First-principles data

formula, space group, method, remark, average electron effective mass [m₀]
Na2CdSiS3Te, Cm, LDA, -, 0.21
Ba2AlGa3O8, P1, r²SCAN, -, 0.40
CaZnMo2O8, I-4, SG4, -, 1.24
CdGa4P4Se, R3m, TASK, -, 0.22
Mg2ZnCd3O6, P1, r²SCAN, -, 0.22
KRbMg2Ag2Te4, C222, GGA-PBEsol, -, 0.16
PbSi4C5, I-4, LDA, -, 0.35
lead antimonate, Imma, GGA-PBEsol, -, 0.81
MgPb2Sn3Te6, C2/m, r²SCAN, -, 0.21
MgGa2Se2Te2, C2, r²SCAN, doubtful, 0.22
Cs2RbRhF6, R-3, TASK, doubtful, 3.20
Cd2HgZnS4, R3m, GGA-PBEsol, -, 0.08
BeZnTe2, I-42d, MS0, -, 0.35
InGa3Se4I4, P1, r²SCAN+D3(BJ), doubtful, 0.41
YBi3Se4F4, P3m1, rVV10, -, 0.41
KCuGaBO4, I-4, r²SCAN, -, 0.39